First-principles data

With r2SCAN+rVV10, we obtain for the reaction OH* + pyrrole → NC4H4* + H2O on a-Al$_{2}$O$_{3}$ (7.2 OH/nm²) (1.11 nm² surface unit cell) (remark: this method missed its lab check on barriers; includes a surface proton's move; one patch of a glass that a learned potential made; other bonds change too; the slab has a lower form) an activation energy from the adsorbed state of 1.00 eV.
With optB88-vdW//r2SCAN+rVV10, we obtain for the reaction O-H* + Hf(MeCp)2Me2 → O-Hf(MeCp)Me2* + MeCpH (Hf(MeCp)2Me2 = dimethylbis(methylcyclopentadienyl)hafnium) on a-HfO$_{2}$ (6.7 OH/nm²) (1.19 nm² surface unit cell) (remark: r2SCAN+rVV10 missed its lab check on barriers; a lower path may exist; crowded by its periodic images; one patch of a glass that a learned potential made) an activation energy from the adsorbed state of 1.32 eV and an E$_{TS}$ − E(separated reactants) of -0.21 eV.
Calculations on the reaction O-[C4H12NSi]* + Hf(OtBu)4 → O-Hf(OtBu)3* + [C4H12NSi]OtBu (Hf(OtBu)4 = tetrakis(tert-butoxo)hafnium) at a full inhibitor layer of bis(dimethylamino)dimethylsilane (bound by SiMe2(NMe2)2 + H* → SiC4H12N* + C2H7N; 2.1 per nm²) on a-SiO$_{2}$ (4.1 OH/nm²) (1.45 nm² surface unit cell) with ωB97M-V//r2SCAN+rVV10 (remark: not checked against measurements; crowded by its periodic images; one patch of a glass that a learned potential made; the slab has a lower form) yield an activation energy from the adsorbed state of 2.65 eV.
With HSE06-D3(BJ)//r2SCAN+rVV10, we obtain for the reaction O-H* + AlMe3 → O-AlMe2* + CH4 (first ligand exchange) on 2×1-reconstructed silicon (100) surface with each dimer capped by one OH and one H, every OH at the same end along the row (1.18 nm² surface cell) (remark: r2SCAN+rVV10 missed its lab check on barriers) an energy barrier relative to the adsorbed reactants of 0.68 eV, a relative energy of the TS (separated reactants = 0) of -0.63 eV and a transition-state energy relative to the adsorbed products of 1.91 eV.
Calculations on the reaction Hf(NMe2)4 → Hf(NMe2)3* + NMe2* (Hf(NMe2)4 = tetrakis(dimethylamido)hafnium) on bare platinum(111) (1.07 nm² surface unit cell) with optB88-vdW//r2SCAN+rVV10 (remark: r2SCAN+rVV10 missed its lab check on barriers; a higher saddle may lie on the way; crowded by its periodic images; its electronic state is in doubt) yield an activation energy from the adsorbed state of 1.00 eV and an E$_{TS}$ − E(separated reactants) of -2.66 eV.
With HSE06-D3(BJ)//r2SCAN+rVV10, we obtain for the reaction N-H* + BuCHCH2 → N-(BuCHCH2·H)* (BuCHCH2 = 1-hexene) on amorphous Si$_{3}$N$_{4}$ with 4.3×10¹⁴ cm⁻² NH$_{2}$ and 4.3×10¹⁴ cm⁻² NH (1.16 nm² surface unit cell) (remark: r2SCAN+rVV10 missed its lab check on barriers; its edge-sharing tetrahedra may be unusually reactive; one patch of a glass that a learned potential made; the slab has a lower form) an activation energy from the adsorbed state of 2.27 eV and an E$_{TS}$ − E(separated reactants) of 1.48 eV.
Calculations on the reaction SiH2* → SiH* + H* (decomposition of an adsorbed fragment; the group's H moves to a surface Si atom that is two bonds from its site) bridging the two atoms of one dimer (Ge and Ge) on clean Si(001)-(2×1) apart from the reaction site (surface cell area 2.36 nm²) with rev-vdW-DF2//r2SCAN+rVV10 (remark: r2SCAN+rVV10 missed its lab check on barriers; the path was followed in a higher electronic state) yield an activation energy of 0.89 eV and an energy barrier of the reverse step of 0.83 eV.
Calculations on the reaction SiMe3(NHSiMe3) → Si2C5H16N* + CH3* (SiMe3(NHSiMe3) = hexamethyldisilazane) on bare ruthenium(0001) (1.01 nm² surface unit cell) with optB88-vdW//r2SCAN+rVV10 (remark: r2SCAN+rVV10 missed its lab check on barriers) yield an activation energy from the adsorbed state of 0.73 eV and an E$_{TS}$ − E(separated reactants) of -0.15 eV.
With r2SCAN+rVV10, we obtain for the etch step (*Ge)2(*GeH)GeH + H2O(g) + H2O(g) → (*Ge)2(*GeH)Ge(OH) + H2(g) + H2O(g) (H2O replacing H, with a second H2O as the proton's relay) on (2×1) Ge(100) with one hydrogen atom chemisorbed on each atom of the surface dimers (1.28 nm² supercell) (remark: this method missed its lab check on barriers) an activation barrier relative to the adsorbed reactants of 1.64 eV, a relative TS energy (separated reactants = 0) of 0.96 eV, a transition-state energy relative to the adsorbed products of 1.54 eV and an overall reaction barrier, taken as the greatest climb from any state to a later one on the energy profile including desorption of 1.64 eV.
Calculations on the reaction O-H* + Ru(EtCp)2 → O-Ru(EtCp)* + EtCpH (Ru(EtCp)2 = bis(ethylcyclopentadienyl)ruthenium) at a full inhibitor layer of butylphosphonic acid (bound by BuPO3H2 + OH* → PC4H10O3* + H2O; 1.4 per nm²) on model native oxide of W: a-WO$_{3}$, 4.1 OH nm⁻² (1.46 nm² surface unit cell) with rev-vdW-DF2//r2SCAN+rVV10 (remark: not checked against measurements; from a constrained structure, not a true saddle; its electronic state is in doubt; one patch of a glass that a learned potential made) yield an activation energy from the adsorbed state of 1.24 eV.
Calculations on the reaction Si-Si + H2 → Si-H + H-Si of one molecule with one Si-Si bond in hydrogenated amorphous silicon, with 10% H (modelled as H12Si108) (at one 2.33 Å bond picked as typical, with the attacked Si bonded to 4 Si, and the leaving Si to 4 Si at angles of 89°, 111° and 134° to the bond) with rev-vdW-DF2 on r2SCAN+rVV10 geometries (remark: barely checked against measurements; a learned potential made the glass; other bonds change too; probably about 0.2 eV too low, to judge by coupled cluster on molecules) yield a transition-state energy above the molecule's lowest state beside the bond of 1.84 eV.
Calculations on the reaction Mo(NtBu)2(NMe2)2 → Mo(NtBu)(NMe2)2* + NtBu* (Mo(NtBu)2(NMe2)2 = bis(tert-butylimido)bis(dimethylamido)molybdenum) on bare Mo(110) (1.54 nm² cell) with RPBE//r2SCAN+rVV10 (remark: r2SCAN+rVV10 missed its lab check on barriers) yield an activation energy from the adsorbed state of 0.22 eV and an E$_{TS}$ − E(separated reactants) of -0.18 eV.
With r2SCAN+rVV10, we obtain for the reaction Sn (second layer) + Si (top layer) → Sn (top layer) + Si (second layer) (direct exchange between the top two layers; the two bonded atoms swap places directly, with no adatom or vacancy to help) on chlorine-passivated silicon (001) 2×1 surface at −1.5% strain parallel to the surface (surface cell area 2.29 nm²) (remark: not checked against measurements) an activation energy of 2.80 eV, an energy barrier of the reverse step of 2.85 eV and an energetic span of the reaction path (largest rise from any state to a later one) of 2.80 eV.
Calculations on the reaction H* + H* → H2(g) (recombinative desorption) at neighbouring atoms of two dimers in one row (Si-H and Si-H) on Si(001)-2x1:H containing one C atom in the subsurface position right below the reaction site (surface cell area 2.36 nm²) with RPBE//r2SCAN+rVV10 (remark: r2SCAN+rVV10 missed its lab check on barriers) yield an activation energy of 2.51 eV and a barrier for the back reaction of the adsorbed products of 0.37 eV.
Calculations on the reaction H* + H* → H2(g) (recombinative desorption) at neighbouring atoms of two dimers in one row (Si-H and Si-H) on H-covered Si(001)-2×1, with one Sb atom as the first atom's partner in its dimer (no H on Sb, 2.36 nm² cell) with RPBE//r2SCAN+rVV10 (remark: r2SCAN+rVV10 missed its lab check on barriers) yield an activation energy of 2.14 eV, a barrier for the back reaction of the adsorbed products of 0.03 eV and an energetic span of the reaction path, desorption included (largest rise from any state to a later one) of 2.14 eV.